Computed values

Compound, Space group, Functional, Result
HfZrAu2Ge4, #99, r²SCAN, magnitude of CQ(Zr) 1.86 MHz; highest NQR transition frequency for Zr 0.559 MHz
Pr7Pt3, #186, r²SCAN, partial DOS of Pr 5d states at EF per eV and Pr atom 1.23; partial DOS of Pt 5d states at EF per eV and Pt atom 0.15
La2Rh2Sb, #71, r²SCAN, absorption cross section per unit volume of a small sphere in water from 400 to 700 nm 12 μm²/μm³; absorption cross section per unit volume of a small sphere in water from 700 to 1350 nm 5.8 μm²/μm³
Y6MnSn2S14, #143, r²SCAN, calculated lowest direct bandgap 1.66 eV; calculated band gap with SOC 1.65 eV
Sr2ScAlO5, Ima2, r²SCAN, magnitude of CQ(Sc) 34.1 MHz; highest NQR transition frequency for Sc 7.23 MHz; EFG Vzz (Al) -2.69 ×10²¹ V/m²; EFG asymmetry (Al) 0.15; magnitude of CQ(Al) 9.53 MHz; highest NQR transition frequency for Al 2.85 MHz
K2BiPaO6, #225, r²SCAN, volume 15.5 A^3/atom
YPd5As2, Immm, r²SCAN, EFG Vzz (Y) -2.69 ×10²¹ V/m²; EFG asymmetry (Y) 0.88; EFG Vzz (As) 4.82 ×10²¹ V/m²; EFG asymmetry (As) 0.53; magnitude of CQ(As) 36.2 MHz; highest NQR transition frequency for As 19.0 MHz
PaSnBr6, #12, r²SCAN+rVV10, Bader partial charge averaged over Pa sites 2.31 e; Bader partial charge averaged over Sn sites 1.24 e; Bader partial charge averaged over Br sites -0.59 e